Simulation summary

Crystal  Space group  Theory  Remark  Energy difference ΔE with respect to the P-6m2 arrangement having 50% dissimilar-atom pairs [meV atom⁻¹]
ordered Hf<sub>0.5</sub>Zr<sub>0.5</sub>CuGa  P-3m1, trigonal  HSE06  doubtful: it includes the strain energy of another functional's geometry  -2.729